Calculated properties

When Nb6ZnSn [Pm-3] is calculated with revPBE (remark: doubtful: the k-mesh, or the interpolation on it, may be too coarse), the near-Fermi-level density of states (DOS, window half-width ≈ 0.2 eV) is 1.534 states/eV per atom.